Calculated properties

compound  symmetry  system  theory  result
Cu16B15AsSe32  I-4, #82  -  r2SCANh  volume per atom 17.3 A^3/atom
TaZn2Al  P4/mmm, #123  (111)-oriented surface  r2SCAN  work function φ 4.71 eV